Crystal	Space group	Functional	ΔH_f [eV atom⁻¹]
TlYI4	P-1	DFT (r2SCAN)	-1.35
Li4MnF8	P2	r²SCAN+U	-2.92
La2RhSn4	P-1	DFT (r2SCAN)	-0.79
Cs3MnBr5	Cmcm	DFT (r2SCAN)	-1.75
TaW3C	P4/mmm	DFT (r2SCAN)	-0.11
GaVO4	Cmcm	DFT (r2SCAN)	-2.33
Hf3Ni2Si3	Cmcm	DFT (PBE)	-0.87
Ca3Fe4O9	C2/m	r²SCAN+U	-2.29